{"formula": "a-InGaZnO4 (cooling rate 3 K/ps)", "case": "O atom (bonded to 2 In and 1 Ga; 3.39 Å from the defect) at an O vacancy (charge +2; the missing O was bonded to 2 In and 1 Zn; nearest metals In at 2.2 Å, Zn at 2.5 Å, Ga at 2.9 Å, In at 3.4 Å and Zn at 3.5 Å)", "xc": "r2SCAN", "remark": "such values missed their lab check; a learned potential made the glass; the sign means little, as η is near 1", "nuclear quadrupole coupling constant C_Q of ¹⁷O [MHz]": -4.04, "electric-field-gradient (EFG) asymmetry η": 0.92}